α-diboron trioxide, uniaxial strain ∥ [0001]: -1.5% | MACE-MPA-0 (machine-learned potential) | energy relative to the unstrained structure 0.171 meV/atom | uniaxial stress (+ tensile, − compressive) -0.364 GPa
SnZnAg₂S₃Te [No. 8], shear strain of +3% between the [100] and [010] directions | PBEsol | energy relative to the unstrained structure 0.588 meV/atom | shearing stress 0.260 GPa
Ti2Fe2Rh2GaAl [P-4m2], +2.25% shear strain between [100] and [001] | PET-OMat-S+D3(BJ) (machine-learned potential) | energy relative to the unstrained structure 2.416 meV/atom | shearing stress 2.672 GPa
AlGa₄BAs₆ [No. 156], (112̄0) biaxial strain, ε = -1% | GFN1-xTB (tight binding) | energy relative to the unstrained structure 1.699 meV/atom | average in-plane stress (σxx + σyy)/2 (tensile > 0) -1.255 GPa
PtCo₇ [No. 225], (001) biaxial strain, ε = +1% | r2SCAN (remark: doubtful) | energy relative to the unstrained structure 1.278 meV/atom
BaBF₅ [No. 31], +1.5% (001) biaxial strain, out-of-plane dimension fixed | r2SCAN | energy relative to the unstrained structure 1.093 meV/atom | average in-plane stress (σxx + σyy)/2 (tensile > 0) 1.652 GPa
V₅Si [No. 65], (001) biaxial strain, ε = +1% | PET-MAD-S 1.6 (machine-learned potential) | energy relative to the unstrained structure 2.464 meV/atom | average in-plane stress (σxx + σyy)/2 (tensile > 0) 2.892 GPa
Mn3AlB4 [Pmmm], -1% biaxial strain in the (001) plane | r2SCAN+rVV10 (remark: doubtful) | energy relative to the unstrained structure 1.809 meV/atom | average in-plane stress (σxx + σyy)/2 (tensile > 0) -3.609 GPa
Pb6CdSnSe8 [P2/m], -1.5% uniaxial strain along [100], other dimensions held | r2SCAN | energy relative to the unstrained structure 1.885 meV/atom | uniaxial stress (+ tensile, − compressive) -1.351 GPa
distrontium stannate [No. 138], (001) biaxial strain, ε = +3.6% | r2SCAN (remark: doubtful) | energy relative to the unstrained structure 19.68 meV/atom
ordered Ta₀.₅Nb₀.₅N [No. 164], (112̄0) biaxial strain, ε = +0.75% | PET-OMat-S (machine-learned potential) | energy relative to the unstrained structure 2.439 meV/atom | average in-plane stress (σxx + σyy)/2 (tensile > 0) 4.726 GPa
ordered NiZr₀.₆₂₅Ti₀.₃₇₅ [No. 139], shear strain of +1.5% between the [100] and [001] directions | PET-MAD-S 1.6 (machine-learned potential) | energy relative to the unstrained structure 0.152 meV/atom | shearing stress 0.209 GPa
Ga8Te3Se5 [P3m1], +4.5% biaxial strain in the (0001) plane, other dimensions held | rev-vdW-DF2 | energy relative to the unstrained structure 29.35 meV/atom | average in-plane stress (σxx + σyy)/2 (tensile > 0) 3.605 GPa
ordered Si₀.₅Ge₀.₁₂₅Sn₀.₃₇₅ [No. 156], (0001) biaxial strain, ε = -1.6% | PET-MAD-S 1.6 (machine-learned potential) | energy relative to the unstrained structure 5.661 meV/atom | average in-plane stress (σxx + σyy)/2 (tensile > 0) -2.249 GPa
CdZnFr₂As₂ [No. 187], (0001) biaxial strain, ε = +1.5% | SG4 | energy relative to the unstrained structure 3.989 meV/atom | average in-plane stress (σxx + σyy)/2 (tensile > 0) 1.354 GPa
HfTi₃CN₃ [No. 123], uniaxial strain ∥ [110]: +3% | GFN1-xTB (tight binding) | energy relative to the unstrained structure 8.878 meV/atom | uniaxial stress (+ tensile, − compressive) 8.985 GPa
AsTe [No. 225], shear strain of +3.6% between the [001] and [110] directions | LDA (remark: doubtful: the k-mesh, or the interpolation on it, may be too coarse) | energy relative to the unstrained structure 0.467 meV/atom | shearing stress 0.264 GPa
AlGaCu₂O₄ [No. 164], +1.6% (0001) biaxial strain, out-of-plane dimension fixed | PBEsol | energy relative to the unstrained structure 3.790 meV/atom
LaAuO2 [Pnnm], +1.5% biaxial strain in the (010) plane, other dimensions held | r2SCAN | energy relative to the unstrained structure 4.317 meV/atom | average in-plane stress (σxx + σyy)/2 (tensile > 0) 2.899 GPa
ordered HgS₀.₂Te₀.₈ [No. 44], +3% (010) biaxial strain, out-of-plane dimension fixed | PET-OMAD-S (machine-learned potential) | energy relative to the unstrained structure 16.07 meV/atom | average in-plane stress (σxx + σyy)/2 (tensile > 0) 2.455 GPa
Zn₂BeMg₂Te₅ [No. 119], uniaxial strain ∥ [110]: -2.4% | optB86b-vdW | energy relative to the unstrained structure 1.740 meV/atom | uniaxial stress (+ tensile, − compressive) -0.754 GPa
Sc₄N₂Te₃ [No. 62], uniaxial strain ∥ [100]: -1.5% | r2SCAN | energy relative to the unstrained structure 1.426 meV/atom | uniaxial stress (+ tensile, − compressive) -1.343 GPa
Mo₂WS₂Se₂Te₂ [No. 156], (0001) biaxial strain, ε = -2% | rVV10 | energy relative to the unstrained structure 11.69 meV/atom | average in-plane stress (σxx + σyy)/2 (tensile > 0) -4.167 GPa
orthorhombic tridymite (silicon(IV) oxide) [No. 20], (010) biaxial strain, ε = +1.6% | TM | energy relative to the unstrained structure 0.330 meV/atom | average in-plane stress (σxx + σyy)/2 (tensile > 0) 0.613 GPa
BiMg₆SbN [No. 216], (001) biaxial strain, ε = +2% | PET-OMat-S (machine-learned potential) | energy relative to the unstrained structure 1.874 meV/atom | average in-plane stress (σxx + σyy)/2 (tensile > 0) 0.741 GPa
GaIn₆As₆Sb [No. 160], +3.6% (0001) biaxial strain, out-of-plane dimension fixed | PBEsol | energy relative to the unstrained structure 26.82 meV/atom | average in-plane stress (σxx + σyy)/2 (tensile > 0) 3.905 GPa
SrGeP₂O₈ [No. 12], (001) biaxial strain, ε = +1.2% | SevenNet-l3i5 (machine-learned potential) | energy relative to the unstrained structure 2.333 meV/atom | average in-plane stress (σxx + σyy)/2 (tensile > 0) 2.411 GPa
Zr3TiSe8 [Cmmm], +3% uniaxial strain along [010], other dimensions held | r2SCAN | energy relative to the unstrained structure 9.923 meV/atom | uniaxial stress (+ tensile, − compressive) 4.000 GPa
PdN2F14 [I4/m], +4.5% biaxial strain in the (001) plane | r2SCAN+D3(BJ) | energy relative to the unstrained structure 2.195 meV/atom | average in-plane stress (σxx + σyy)/2 (tensile > 0) 1.080 GPa
Chevrel-phase Mo₃Te₄, +1.6% (112̄0) biaxial strain, out-of-plane dimension fixed | PET-MAD-S 1.6 (machine-learned potential) | energy relative to the unstrained structure 2.998 meV/atom | average in-plane stress (σxx + σyy)/2 (tensile > 0) 1.061 GPa
AlYO₂S [No. 99], -3.6% (001) biaxial strain, out-of-plane dimension fixed | LDA | energy relative to the unstrained structure 48.47 meV/atom | average in-plane stress (σxx + σyy)/2 (tensile > 0) -16.62 GPa
Li14P2N6O3 [P-3], +2.4% biaxial strain in the (0001) plane | r2SCAN | energy relative to the unstrained structure 5.316 meV/atom | average in-plane stress (σxx + σyy)/2 (tensile > 0) 4.659 GPa